Calculated properties

zinc-blende ZnTe, Pd<sub>Zn</sub> by DFT-HSE06 => photoluminescence linewidth at 300 K for recombination of a conduction-band electron with the defect in charge state 0 0.24 eV